Calculated properties

Compound, Symmetry, Functional, Real part of the relative permittivity at 633 nm, Imaginary part of the dielectric function at 633 nm
Sr4Ti3TaO12, Im-3m, r2SCAN+U, 3.5, 0.08
LaY5P6, C2/m, r²SCAN, 8.1, 9.8
BaZrZn4, P6/mmm, r²SCAN, 1.0, 22
Hf4 Ni1 Rh1, "I422, No. 97", r²SCAN, -4.8, 20
Ca3 Ge2 Ni4, "C2/m, No. 12", r²SCAN, -1.8, 12
Mo3 Nb2 V3, "Immm, No. 71", r²SCAN, -5.0, 30
Cu1 Dy1 Sb2, "P4/nmm, No. 129", r²SCAN, 5.1, 17
Bi2 C1 Hf3, "Immm, No. 71", r2SCAN+rVV10, 10, 14